formula  system  method  remark  result
gaseous Cu(acac)(CO)⁻  doublet, anion of: (acetylacetonato)(carbonyl)copper  ωB97X-D3(BJ)  the ion is at best metastable  zero-point energy 3.215 eV
gaseous CBrI3⁻  doublet, anion of: bromotriiodomethane  ωB97X-D3(BJ)  -  zero-point energy 0.135 eV; lowest harmonic wavenumber 46 cm-1; highest harmonic wavenumber 652 cm-1
gaseous GaFI  name: fluoroiodogallium  ωB97X-D3(BJ)  -  zero-point energy 0.063 eV
gaseous Si(OMe)4  name: tetramethoxysilane  ωB97X-D3(BJ)  -  zero-point energy 4.699 eV
gaseous AlCl(PH3)⁻  doublet, anion of: chloro(phosphine)aluminium  ωB97X-D3(BJ)  -  zero-point energy 0.709 eV; lowest harmonic wavenumber 50 cm-1; highest harmonic wavenumber 2453 cm-1
gaseous SnH2Et2⁻  doublet, anion of: diethyldihydridotin  ωB97X-D3(BJ)  the ion is at best metastable  zero-point energy 3.766 eV
gaseous S(O)H2⁺  doublet, cation of: dihydridooxosulfur  ωB97X-D3(BJ)  -  zero-point energy 0.560 eV
gaseous IrCl(CO)⁺  doublet, cation of: carbonylchloroiridium  ωB97X-D3(BJ)  -  zero-point energy 0.266 eV
gaseous TeH(iPr)⁻  doublet, in loosely held pieces, anion of: hydrido(isopropyl)tellurium  ωB97X-D3(BJ)  -  zero-point energy 2.576 eV
gaseous Ge(OMe)4  name: tetramethoxygermane  ωB97X-D3(BJ)  -  zero-point energy 4.623 eV
gaseous Mn(MeCp)(CO)  name: carbonyl(methylcyclopentadienyl)manganese  ωB97X-D3(BJ)  -  zero-point energy 3.246 eV
gaseous Sn(SH)⁺  singlet, cation of: (sulfanyl)tin  ωB97X-D3(BJ)  -  zero-point energy 0.227 eV